Computed values

Within HSE06 ΔSCF on r2SCAN geometries, a C(i)-Ga(Si) pair in diamond cubic Si (charge -1, atom: Si with 1 C at 1.81 Å, 3 Si at 2.33 to 2.47 Å and 1 Ga at 2.60 Å, 1.8 Å from the defect) (remark: such values missed their lab check; one k-point can split like atoms by about 0.3 eV; the frozen core may make Si's shifts 10 to 20% too large) is found to have a Si 2p core-level shift relative to the perfect crystal of -0.22 eV.
Pca2₁ Hf0.5Zr0.5O2 with 12.5% Ce on the cation sites ((001) film, 0% biaxial strain, Hf14Zr14Ce4O64 SQS cell, single domain, axis 1 = long axis, axis 3 ∥ P (fluorite reference)) was studied in LDA (remark: not checked against measurements), where its piezoelectric constant e33 equals -1.68 C/m2, its piezoelectric constant e31 equals -0.96 C/m2, its piezoelectric constant e32 equals -1.37 C/m2, its piezoelectric constant e15 equals -0.06 C/m2 and its piezoelectric constant e24 equals 0.75 C/m2.
the fifth transition state in the aqueous cleavage of the Si-N bond of Si(NH2)3-NHSi(CH3)3 (a cluster model of SiCN) by acid hydrolysis with H3O⁺ (3 further explicit waters, etchant at 1 mol/L, associative path; at this point: H transfer) was studied in ωB97M-V/SMD//B3LYP-D4, where its Wiberg bond index of the Si–N bond to the leaving group equals 0.54, its intrinsic atomic orbital (IAO) charge on the Si center equals 1.74 e and its intrinsic atomic orbital (IAO) charge of the departing nitrogen equals -0.95 e.
Within transition-state theory on HSE06-D3(BJ)//r2SCAN+rVV10, the reaction MoOCl4 → MoOCl3* + Cl* on amorphous WO3 with 4.1 OH per nm² (a model of tungsten's native oxide) (1.46 nm² cell, gas at 10 Pa) (remark: r2SCAN+rVV10 missed its lab check on sticking probabilities; one patch of a glass that a learned potential made; the product can fall back, so it assumes a further step that takes 1 s; with estimated vibrations) is found to have a base-10 logarithm of the per-site net rate in s⁻¹ at 150 °C, assuming no competing reactions of -1.3, a base-10 logarithm of the per-site net rate in s⁻¹ at 250 °C, assuming no competing reactions of -3.8, a base-10 logarithm of the per-site net rate in s⁻¹ at 350 °C, assuming no competing reactions of -5.4 and a base-10 logarithm of the per-site net rate in s⁻¹ at 450 °C, assuming no competing reactions of -6.7.
the gas-phase reaction HfCp2Cl2 + SiF(OH)(OSiH3)2 → Hf(OSiF(OSiH3)2)Cp2Cl + HCl (second reactant: a molecular model of a silanol beside a fluoride; surface modeled: silica) was studied in ωB97M-V//ωB97X-D3(BJ) (remark: not checked against measurements), where its reaction enthalpy ΔH_r (298 K) equals -7.1 kJ/mol, its free enthalpy of reaction Δ_rG at 100 °C and 1 bar equals 20.7 kJ/mol, its free enthalpy of reaction Δ_rG at 200 °C and 1 bar equals 28.3 kJ/mol, its free enthalpy of reaction Δ_rG at 300 °C and 1 bar equals 35.9 kJ/mol and its free enthalpy of reaction Δ_rG at 400 °C and 1 bar equals 43.4 kJ/mol.
the gas-phase dissociation Mo(NtBu)2(NH2) → Mo(NtBu)2 + NH2 was studied in PBE0-D3(BJ)//ωB97X-D3(BJ) (remark: not checked against measurements; a ground state's spin is unsure), where its ΔE_diss(0 K) equals 3.98 eV.
H interstitial in amorphous Ga-Zn-O (Ga:Zn = 2:1) (per-site values, averaged) was studied in HISS (remark: a learned potential made the glass; leaves out levels buried in the valence band, so may be too shallow), where its occupied KS level of H measured from the conduction-band minimum, q = -1 equals -3.55 eV.
Within optB88-vdW//r2SCAN+rVV10, MoCl5 adsorbed on a full inhibitor layer of N,N-dimethylaniline (bound by PhNMe2 → C8H10N* + ½ H2; 2.0 per nm²) on clean Mo(110) surface (surface cell area 1.54 nm²) (remark: not checked against measurements) is found to have a non-dissociative adsorption energy (negative if bound) of -2.56 eV.